{"compound": "PbSi4Ge5", "space_group": "I-4m2, tetragonal", "method": "r²SCAN", "cell volume per atom [Å³ per atom]": 23.1}
{"compound": "InFe3O6", "space_group": "R3, rhombohedral", "system": "(0001) plane strained biaxially by +2%", "method": "PBEsol", "length of lattice vector a [Å]": 5.238, "cell length c [Å]": 13.55, "density [g/cm^3]": 5.854, "⟨d_NN⟩ [Å]": 1.967, "minimum first-shell distance around O [Å]": 1.944, "longest center-to-vertex distance in the O coordination polyhedron [Å]": 2.277}
{"compound": "BeGeCTe", "space_group": "R3m, rhombohedral", "system": "using the BeSnCTe cell parameters", "method": "PBEsol", "calculated VBM–CBM gap [eV]": 0.00}
{"compound": "CaRuO2S", "space_group": "P4/mmm, tetragonal", "method": "PBE", "length of lattice vector a [Å]": 3.872, "cell length c [Å]": 5.036, "density [g/cm^3]": 4.514, "⟨d_NN⟩ [Å]": 2.213}